The etch step F2(g) → F (near the surface, with no covalent bond to it) + F (on the site's own Si), with none of the surface's bonds parted, where F isn't free, but shares its unpaired electron with O, 2.1 Å away (the first reaction of F2 near the Si-O back bond of (*O)3SiF) on α-cristobalite SiO2(101) with 4.9 single silanols per nm² (1.63 nm² cell) was studied in r²SCAN+rVV10, where its Bader charge on the reacting Si atom in the transition state equals 3.38 e and its Bader charge on the reacting O atom in the transition state equals -1.61 e. The reaction NH2* + EtOH → OEt* + NH3 (EtOH = ethanol) on amorphous Si3N4 with 4.3 NH2 and 4.3 NH per nm² (1.16 nm² cell) was studied in r²SCAN+rVV10 (remark: one patch of a glass that a learned potential made; the slab has a lower form), where its Bader charge on the reacting Si atom in the transition state equals 3.22 e, its Bader charge on the reacting N atom in the transition state equals -1.44 e, its Bader charge on the reacting O atom in the transition state equals -1.32 e and its Bader charge on the reacting H atom in the transition state equals 0.54 e.